According to rMS-RPBEl, Fe1 Sc1 Si1(1 0 0) (P4/nmm, No. 129) (11.7 Å thick) (remark: doubtful: it includes the strain energy of another functional's geometry) has a surface energy σ of 2.0 J m-2.
At the PET-OMAD-S (machine-learned potential) level, Ca1 Cu1 Ga2 Pt1(1 0 0) (I-4m2, No. 119) (4.1 Å thick) shows a surface energy σ of 0.9 J m-2.
According to DFT (r2SCAN), mixed-valence perovskite CsAuBr₃(1 0 0) (15.3 Å thick) has a surface energy σ of 0.1 J m-2.
At the MS-PBEl level, the (001) surface of Sr2Au (Pnnm) (9.0 Å film) (remark: doubtful: it includes the strain energy of another functional's geometry) shows a surface energy σ of 0.5 J m-2.
According to PET-OMat-S (machine-learned potential), Cd1 S3 Se1 Zn3(0 1 0) (Cm, No. 8) (7.8 Å thick) has a surface energy σ of 0.3 J m-2.
According to DFT-PBEsol, Cu2 Hg1 S4 Si1(1 0 0) (I-42m, No. 121) (10.8 Å thick) has a surface energy σ of 0.8 J m-2.
According to DFT-PBEsol, Br6 Ge1 Rb1 Sb1(11-20) (P312, No. 149) (3.6 Å thick) has a surface energy σ of 0.2 J m-2.
According to DFT (r2SCAN), Mg1 O4 Se1(1 0 0) (I-4, No. 82) (13.5 Å thick) has a surface energy σ of 0.4 J m-2.
At the DFT (r2SCAN) level, Mg3 Rh2 Ru1 Sn3(10-10) (P-62m, No. 189) (19.5 Å thick) shows a surface energy σ of 1.3 J m-2.
According to SevenNet-l3i5 (machine-learned potential), Os1 Si3 Th1(1 0 0) (I4mm, No. 107) (8.4 Å thick) has a surface energy σ of 1.2 J m-2.
According to DFT (r2SCAN), Ge4 Ni1(0 0 1) (P4/nbm, No. 125) (10.4 Å thick) (remark: doubtful) has a surface energy σ of 0.6 J m-2.
At the SG4 level, the (110) surface of Co4AgAl5 (P4/mmm) (4.0 Å film) (remark: doubtful: it includes the strain energy of another functional's geometry) shows a surface energy σ of 2.3 J m-2.
According to hybrid DFT (HSE06), Hg1 Na1 P1 S4(1 0 0) (I-4, No. 82) (15.9 Å thick) (remark: doubtful: it includes the strain energy of another functional's geometry) has a surface energy σ of 0.1 J m-2.
According to DFT-PBEsol, Co1 Pd3(1 0 0) (I4/mmm, No. 139) (7.6 Å thick) has a surface energy σ of 2.1 J m-2.
According to DFT (LDA), Al2 Hf1 Sc4(0001) (R-3m, No. 166) (21.8 Å thick) (remark: doubtful: it includes the strain energy of another functional's geometry) has a surface energy σ of 1.3 J m-2.
According to r²SCAN+rVV10, Al1 Fe5 V4(1 1 0) (P4/mmm, No. 123) (8.0 Å thick) (remark: doubtful: it includes the strain energy of another functional's geometry) has a surface energy σ of 2.7 J m-2.